Formula  Case  Functional  Remark  Result
amorphous InGaZnO_x (In/Ga/Zn molar ratio 1/2/1)  O atom (bonded to 3 Ga and 1 Zn; to 2 Ga and 1 Zn without the defect; 2.38 Å from the defect) at interstitial H (charge -1; as H on metal; nearest metals Ga at 1.6 Å, Zn at 2.1 Å, In at 2.8 Å, Zn at 3.0 Å and Zn at 3.2 Å)  r2SCAN meta-GGA  not checked against measurements; a learned potential made the glass; usually not the lowest form at this charge; without the cell's charged background, about 0.2 eV higher per unit of positive charge; with the core hole its sign may differ  initial-state O 1s binding-energy shift (relative to its element's mean in the defect-free film) -0.17 eV; initial-state O 1s binding-energy shift (relative to the same atom without the defect) -0.51 eV
hydroxyl-terminated hexagonal La2O3(0001) with a surface OH density of 10.0 nm⁻²  band of the O-H stretch of OH bonded to three La (3 modes per cell) at the reacting site before the step O-H* + HfCl4 → O-HfCl3* + HCl, 1.2 nm² supercell  DFT (PBEsol)  not checked against measurements; one of several forms of this termination; rough, from few k-points  infrared intensity (per cell, summed over both in-plane directions) 0.8 km/mol
non-crystalline Ga2O3  Ga atom (bonded to 5 O; 3.36 Å from the defect) at an O vacancy with one H 2.6 Å away (charge -1; as H on metal; the missing O was bonded to 4 Ga; the metals nearest to the vacant site are Ga at 1.5 Å, Ga at 1.8 Å, Ga at 2.3 Å, Ga at 2.3 Å and Ga at 3.3 Å)  LAK on r²SCAN geometries  such values missed their lab check; a learned potential made the glass; metals trap two of the electrons  quadrupole coupling C_Q of ⁷¹Ga -16.4 MHz
*BH2N(C(CH3)(NCH3))(CH3) → *Me-amd + *BH2 over Cu(111)  Me-amd: N,N'-dimethylacetamidinate  harmonic transition-state theory on optB88-vdW//rev-vdW-DF2  the same calculation in rev-vdW-DF2 missed its lab check on barriers; a lower, chelated state may have been missed  log10 of the forward rate constant in s⁻¹ (200 °C) 2.3; log10 of the forward rate constant in s⁻¹ (300 °C) 4.3; log10 of the forward rate constant in s⁻¹ (400 °C) 5.7
NH2 on the bare Si(111) (2×2) adatom–rest-atom surface  not dissociated, surface concentration 0.65E14 cm-2  r²SCAN+rVV10  the gap nearly closes, so it's sensitive to the cell and method  vacuum level shift on adsorption -0.19 eV; magnitude of the adsorbate's Hirshfeld spin moment 0.00 μB
amorphous In-Ga-Zn oxide (In:Ga:Zn = 3:2:1)  O atom (bonded to 2 In, 1 Ga and 1 Zn; to 1 In, 1 Ga and 1 Zn without the defect; 3.53 Å from the defect) at an O vacancy (charge 0; the missing O was bonded to 1 In, 1 Ga and 1 Zn; nearest metals Zn at 1.6 Å, Ga at 1.6 Å, In at 2.2 Å, Ga at 3.2 Å and Ga at 3.7 Å)  r2SCAN meta-GGA  such values missed their lab check; a learned potential made the glass  quadrupole coupling C_Q of ¹⁷O -3.35 MHz; field-gradient asymmetry η 0.33
gas-phase CH4 activation by RhCl3 through oxidative addition to yield RhH(CH3)Cl3  -  PW6B95-D3(BJ)//ωB97X-D3(BJ)  the same calculation in ωB97M-V missed its lab check on transition metals' reaction enthalpies; a ground state's spin is unsure; a species has a lower, rearranged form; a species is a high-lying triplet, not what would really form  reaction enthalpy at 298 K 100.1 kJ/mol
alpha-gallium nitride  Mn–P defect pair (Mn(Ga)–P(N)), charge +2, spin 1, about C3v symmetry, nucleus: Ga with 4 N at 1.91 to 2.02 Å, 2.96 Å from the atom with the most spin, mean of 3 alike  HSE06 hybrid DFT  the isotropic part lacks core polarization  isotropic ⁶⁹Ga hyperfine coupling a 30.4 MHz; axial ⁶⁹Ga hyperfine coupling b (A∥ = a + 2b) 2.50 MHz